Calculated properties

K3BiO4 (space group P2/c) | HSE06 | computed smallest direct band-gap energy E<sub>g</sub>,dir 2.64 eV
D8m Cr<sub>5</sub>Si<sub>3</sub> (211) | r²SCAN | E<sub>surf</sub> 1.92 J/m^2
AgFeGeO4 (space group I-4) | r²SCAN+U | enthalpy of formation -1.40 eV atom⁻¹
BaN<sub>8</sub>Si<sub>6</sub> (space group Imm2, No. 44) | the RPA on formation and cohesion (on r²SCAN's orbitals) | energy of formation from the elements within the RPA -1.24 eV atom⁻¹ | atomisation energy per atom within the random phase approximation (RPA) 5.69 eV atom⁻¹
AsCdK<sub>4</sub>P (space group I4mm, No. 107) | HSE06 | computed smallest direct band-gap energy E<sub>g</sub>,dir 0.85 eV | computed E<sub>g</sub>^SOC 0.79 eV
Ca5NiPd2N2 (space group P4/mmm) | r²SCAN | volume 19.2 Å³/atom
Tl<sub>5</sub>Y<sub>3</sub>S<sub>12</sub> (thallium yttrium sulfide) (space group C2/m, No. 12) | r²SCAN | volume 26.6 Å³/atom
CsMnIrH<sub>6</sub> (cesium manganese iridium hydride) (space group P2<sub>1</sub>3, No. 198) | r²SCAN | magnetic moment 0.00 Bohr magnetons per atom
VPd5 (space group I41/amd) | r²SCAN | modulus of rigidity 68 GPa | elastic modulus (E) 181 GPa
CuGe<sub>2</sub>O<sub>5</sub> (space group P2/m, No. 10) | r²SCAN | calculated density 6.23 g/cm^3 | formation energy ΔE<sub>cp</sub> relative to the most competing phases 26 meV atom⁻¹ | atomization energy per atom 4.76 eV atom⁻¹
ScInN2 (space group Pm) | r²SCAN | enthalpy of formation -1.05 eV atom⁻¹
In<sub>3</sub>WO<sub>6</sub> (indium tungsten oxide) (space group P-1, No. 2) | r²SCAN | magnetic moment 0.00 Bohr magnetons per atom
La<sub>3</sub>YO<sub>6</sub> (lanthanum yttrium oxide) (space group C2/m, No. 12) | HSE06 | computed band gap 5.05 eV
InSn<sub>2</sub>Sb (indium tin antimonide) (space group Pmmn, No. 59), (101) surface | r²SCAN+rVV10 | WF 4.43 eV
Mg-Ru compound MgRu (space group P321, No. 150) | r²SCAN (remark: the magnetic order is undecided) | magnetic moment 0.00 Bohr magnetons per atom
Ti<sub>3</sub>Ru<sub>3</sub>OsSb<sub>2</sub> (titanium ruthenium osmium antimonide) (space group R3m, No. 160) | the RPA on the rivals' mixture (on r²SCAN's orbitals) | energy above the mixture of competing phases (RPA) 42 meV atom⁻¹